Calculated properties

compound; symmetry; functional; remark; result
ZnIn; #221; DFT-r2SCAN; elastically unstable; density 7.23 g/cm³
PdCu14Ge; #38; DFT-r2SCAN; -; states at the Fermi level 0.32 per eV per atom
EuP6N12H4; #42; DFT-r2SCAN; -; "other spins edge below the valence band top 4.15 eV; other spins edge above the conduction band bottom 0.04 eV"
AgAu4Zn3; P4/mmm; DFT-r2SCAN; -; "field gradient Vzz (Ag) -2.01 ×10²¹ V/m²; field gradient's asymmetry (Ag) 0.00"
Mg4Ag2Zn; R-3m; DFT-r2SCAN; -; resistivity times mean free path along worst axis 13.9 ×10⁻¹⁶ Ω m²
K4Mg3VF12; #229; r²SCAN+U shifted to the HSE06 gap; -; "refractive index at long wavelengths 1.44; electronic permittivity 2.07; refractive index at 589 nm 1.45; Abbe number 110; onset of direct absorption at 1 per μm 7.41 eV; calculated onset above band gap 3.25 eV"
SrMg6Al2; #123; DFT-r2SCAN; -; "shear modulus 24.8 GPa; Young's modulus 61.8 GPa; Poisson ratio 0.24; density 2.18 g/cm³; hydrostatic bulk modulus 40.3 GPa; universal anisotropy index 1.5"
Pt3Cu2Ga; #65; DFT-r2SCAN; -; "colour CIELAB (L*) 79; colour CIELAB (a*) 3; colour CIELAB (b*) 1; colour CIELAB (C*) 3"
La4SbTe2S; #10; r²SCAN+rVV10; -; elastic constant (C46) 24.8 GPa
Ca2CuZn3Al4; #115; DFT-r2SCAN; -; "width of hyperbolic range 0.00 eV; mean interband ε2 from 800 to 2500 nm 22"
MgHfAgIn; #99; DFT-r2SCAN; -; "absorption of a small sphere in water (400 to 700 nm) 12 μm²/μm³; absorption of a small sphere in water (700 to 1350 nm) 4.9 μm²/μm³"
YSc2Ag3; #123; DFT-r2SCAN; -; "width of hyperbolic range 0.00 eV; mean interband ε2 from 800 to 2500 nm 25"